DFT results

Calculations on a neutral Ta-on-As antisite defect (next to 1 As, 1 Mo, 2 Ta and 1 W) in monoclinic MoW2TaAs6 (Cm, No. 8) (30 atoms per supercell) with MS-B86bl yield a density of states within about 0.4 eV of the Fermi energy of 0.418 states/eV per atom. With HSE, we obtain for the (101) surface of MgSc2Pd3 (P4/mmm) (9.3 Å film) a density of states within about 0.2 eV of the Fermi energy of 0.444 states/eV per atom. With PET-MAD-S 1.6 (machine-learned potential), we obtain for the (010) face of monoclinic Al2Ga2PSb3 (Cm, No. 8) (4.2 Å thick layer) a specific surface energy of 0.53 J m⁻². With SCAN+rVV10, we obtain for monoclinic FeCsI3 (C2/m, No. 12) (remark: doubtful: it includes the strain energy of another functional's geometry) a formation enthalpy of -1.13 eV/atom. Calculations on C2Sn5Pb (Pmm2) with r²SCAN yield a formation enthalpy of 0.67 eV/atom. With N12, we obtain for the (10-10) face of rhombohedral Ga4CuNi2Y (R-3m, No. 166) (4.7 Å thick layer) (remark: doubtful: it includes the strain energy of another functional's geometry) a specific surface energy of 1.30 J m⁻². With HSE06+D3(BJ), we obtain for an atomically thin sheet of hexagonal niobium disulfide (P-6m2, No. 187) (1-layer) a calculated band gap Eg of 0.00 eV. In the lab, bulk NbS2 (2H, P63/mmc) shows a band gap of 0 eV (a metal, no gap). Calculations on an Al atom occupying an In lattice site (12-fold site) in hexagonal In4Rh2Sc3 (P-6, No. 174) (1 out of 12) with N12 yield a density of states within about 0.4 eV of the Fermi energy of 0.562 states/eV per atom. Calculations on a neutral interstitial Cu atom in monoclinic BiCsO2 (C2/c, No. 15) (vs. pure elements, 32 atoms/cell) with r²SCAN yield an E_form of 1.95 eV. Calculations on monoclinic GaWSrO5 (C2/c, No. 15) with HSE yield a calculated band gap Eg of 0.00 eV. Calculations on monoclinic Zn2Ca3Sr4 (C2/m, No. 12) with SevenNet-l3i5 (machine-learned potential) (remark: doubtful: it relaxed to a cell whose proportions differ from the given one's by over 8%) yield a lowest zone-center optical phonon frequency (negative if imaginary) of 41.70 1/cm. Calculations on a (0001) film of Al (about 14 Å thick, with Ti for the outermost Al) with HSE (remark: doubtful) yield a workfunction of 4.55 eV. With HSE, we obtain for a neutral Se vacancy in TaPtSe2Te2 (P-3m1) (24-atom cell, from the pure elements) (remark: doubtful: it includes the strain energy of another functional's geometry) an E_form of 2.03 eV. Calculations on the (11-20) face of trigonal Ca4Sr2Ba (P3m1, No. 156) (8.0 Å thick layer) with HSE yield a calculated band gap Eg of 0.00 eV. Calculations on tetragonal SiGe4C3 (I-42m, No. 121) with GGA-PBEsol yield a bulk modulus K of 146 GPa. With HSE, we obtain for the (100) surface of Pd4Au3Al (I4/mmm) (8.2 Å film) a calculated band gap Eg of 0.00 eV.